RuCp2 adsorbed on Ge(100)-(2×1), with one H on each dimer atom, undissociated, 0.78 molecules/nm² | rev-vdW-DF2//r²SCAN+rVV10 (remark: not checked against measurements) | adsorption energy (negative if bound): -0.50 eV
zincite (ZnO), N_i, charge 0, Cs symmetry, local vibrational mode: the highest of 3, mainly a stretch of O-N | PBEsol at r²SCAN's lattice (remark: its lab check passed, but had no case like this) | harmonic wavenumber: 1106 cm-1
4H-SiC, Hg_Si, energetically preferred configuration in each charge state | DFT (r2SCAN) (remark: not checked against measurements) | lowest principal value of the elastic dipole (positive if it expands the crystal) (charge 0): 12.6 eV | middle principal value of the elastic dipole (positive if it expands the crystal) (charge 0): 12.6 eV | highest principal value of the elastic dipole (positive if it expands the crystal) (charge 0): 21.6 eV
Ru(0001) slab with an ordered (2×2) overlayer of O adatoms in threefold hcp positions (¼ monolayer), N atom (bonded to 2 C and Zr; one of 2 alike) of intact adsorbed ZrCp(NMe2)3, adsorbed at a surface density of 0.99 × 10¹⁴ per cm² | r²SCAN ΔSCF on r²SCAN+rVV10 geometries (remark: its lab check passed, but had no case like this; the hole is probably overscreened in this small cell) | core-level N 1s binding energy (from the Fermi level, calibrated to one measured line): 397.63 eV
monoclinic Ga2O3, Ni_Ga, octahedral Ga site, charge -1, 2 unpaired electrons, no free-carrier scattering, 1e20 defects/cm³ | r²SCAN + T-matrix and Boltzmann transport (remark: this method missed its lab check on dopants that give free carriers; the defect's scattering is probably a little low; leaves out scattering by the defect's spin or reorientation) | mean phonon-defect scattering rate from the force-constant change alone (1.5 THz): 0.21 ns⁻¹ | mean phonon-defect scattering rate from the force-constant change alone (2 THz): 0.76 ns⁻¹ | mean phonon-defect scattering rate from the force-constant change alone (3 THz): 3.5 ns⁻¹ | mean phonon-defect scattering rate from the force-constant change alone (4 THz): 13 ns⁻¹ | mean phonon-defect scattering rate from the force-constant change alone (6 THz): 23 ns⁻¹
WSi2 (space group I4/mmm), B migration by the interstitial mechanism | RPBE on rescaled r²SCAN geometries (remark: not checked against measurements) | migration barrier for diffusion along [001] (without zero-point energy): 1.62 eV | migration barrier for diffusion along [001] (with zero-point energy from r2SCAN): 1.59 eV
surface reaction Al(CH3)2Cl(a) → Al(CH3)2(a) + Cl(a) on the Al termination of θ-CuAl2(001) in the presence of preadsorbed Cu (21.9 atoms per nm²), surface cell area 1.46 nm² | r²SCAN+rVV10//rev-vdW-DF2 (remark: the same calculation in rev-vdW-DF2 missed its lab check on clean surfaces' barriers; the surface itself rearranges; the layer rearranges into a lower form than its reference; an adsorbed state may be short-lived; it may split as it lands; the layer has a lower arrangement that the search missed; the barrier may be too high, as the path starts above the reactants' lowest state; counts from the reactant's rearranged layer; the top may be too high, as its layer is in a higher form than the reactant's; the layer is metastable) | activation barrier from the adsorbed reactant: 0.48 eV
a-In–Ga–Zn–O with cation ratio In:Ga:Zn = 5:1:6, In atom (bonded to 5 O; 3.82 Å from the defect) at an O vacancy holding one H (charge -1; as H on metal; the missing O was bonded to 2 In and 2 Zn; nearest metals In at 1.6 Å, In at 1.9 Å, In at 2.5 Å, Zn at 2.5 Å and Zn at 2.8 Å) | DFT (r2SCAN) (remark: not checked against measurements; a learned potential made the glass; it may ionize in a larger cell; metals trap two of the electrons, and in HSE06 such forms are almost never as stable as charge +1; includes a lasting rearrangement of the glass; without the cell's charged background, about 0.2 eV higher per unit of positive charge; with the core hole its sign may differ) | initial-state In 1s binding-energy shift (relative to its element's mean in the defect-free film): 0.40 eV | initial-state In 1s binding-energy shift (relative to the same atom without the defect): 0.12 eV
bare Cu(111) as against amorphous HfO2 with 6.7 × 10¹⁴ OH/cm², initial uptake of trichloro(cyclopentadienyl)hafnium after the inhibitor bis(dimethylamino)dimethylsilane (100 Pa; a full layer wherever it stays), precursor gas at 10 Pa | transition-state theory on optB88-vdW//r²SCAN+rVV10 (no better than guessing on published processes) (remark: r2SCAN+rVV10 missed its lab check on sticking probabilities; first steps on ideal surfaces, not a film's selectivity; one patch of a glass that a learned potential made; the limits are for a further step that takes 1 s or no time; this approach missed its lab check on selectivity; uptake on HfO2 is rough) | lower limit of log10 of the uptake rate on Cu(111) over that on HfO2 (150 °C): 1.7 | lower limit of log10 of the uptake rate on Cu(111) over that on HfO2 (250 °C): -1.4 | lower limit of log10 of the uptake rate on Cu(111) over that on HfO2 (350 °C): -3.5 | upper limit of log10 of the uptake rate on Cu(111) over that on HfO2 (150 °C): 10.5 | upper limit of log10 of the uptake rate on Cu(111) over that on HfO2 (250 °C): 8.9 | upper limit of log10 of the uptake rate on Cu(111) over that on HfO2 (350 °C): 7.4
gaseous Rh(SiH3)(CO)4, name: tetracarbonyl(silyl)rhodium | ωB97M-V//ωB97X-D3(BJ) (remark: not checked against measurements) | vertical ionization energy: 8.87 eV | adiabatic ionization energy: 7.83 eV | adiabatic electron affinity: 0.84 eV | anion vertical detachment energy: 1.76 eV
a-In–Ga–Zn–O with cation ratio In:Ga:Zn = 2:2:1, O atom (bonded to 1 In and 2 Ga; to 2 In and 2 Ga without the defect; 1.44 Å from the defect) at interstitial H (charge +1; as a hydroxyl; nearest metals Ga at 2.5 Å, Ga at 2.5 Å, In at 2.6 Å, Ga at 2.7 Å and In at 3.1 Å) | LAK on r²SCAN geometries (remark: such values missed their lab check; a learned potential made the glass) | quadrupole coupling C_Q of ¹⁷O: 2.04 MHz
F-adsorbed Si(100) (θ = 1.7 F/nm², clean starting surface: p(2×2), buckled dimers), removal of one surface atom as SiF2(g), 1.18 nm² surface cell | rev-vdW-DF2//r²SCAN+rVV10 (remark: not checked against measurements; an upper bound) | removal energy (at the easiest site found, with any ligands taken from the surface): 4.10 eV
gas-phase reaction La(NHMe)3 → LaH(NHMe)2 + HN=CH2 | PBE0-D3(BJ) (remark: not checked against measurements; the saddle lies below the separated products) | activation enthalpy at 298 K (one step): 135.7 kJ/mol | activation entropy at 298 K and 1 bar (one step): 8 J/(mol K)
zincblende GeSi, H_i, ordered structure, -1 charge state, defect concentration 1×10²⁰ cm⁻³, electron-phonon scattering neglected | r²SCAN + T-matrix and Boltzmann transport (remark: this method missed its lab check on dopants that give free carriers; the real, disordered material conducts heat much less well) | mean phonon-defect scattering rate (0.5 THz): 0.0053 ns⁻¹ | mean phonon-defect scattering rate (1 THz): 0.092 ns⁻¹ | mean phonon-defect scattering rate (1.5 THz): 0.57 ns⁻¹ | mean phonon-defect scattering rate (2 THz): 2.9 ns⁻¹ | mean phonon-defect scattering rate (3 THz): 44 ns⁻¹ | mean phonon-defect scattering rate (4 THz): 24 ns⁻¹
B1 MgO, Cr_Mg | DD-RSH-CAM | distance from the Cr atom to its nearest neighbour, O (charge +2): 1.91 Å | displacement of the Cr atom from the lattice site (charge +2): 0.01 Å | distance from the Cr atom to its nearest neighbour, O (charge +1): 2.02 Å | displacement of the Cr atom from the lattice site (charge +1): 0.00 Å | distance from the Cr atom to its nearest neighbour, O (charge 0): 2.10 Å | displacement of the Cr atom from the lattice site (charge 0): 0.00 Å
chlorinated (-111)-oriented slab of monoclinic HfO2 with 9.2 × 10¹⁴ chlorine atoms per cm², reaction Hf(Me2amd)2* + 2 Cl* → Hf vacancy + HfCl2(Me2amd)2(g) (Me2amd = N,N'-dimethylacetamidinate) at a top Hf atom (originally bonded to 4 O and 3 Cl), 1.31 nm² surface cell | RPBE//r²SCAN+rVV10 (remark: not checked against measurements; includes the strain of a crowded layer; may include a rearrangement of the surface) | desorption energy of the etch product: -1.14 eV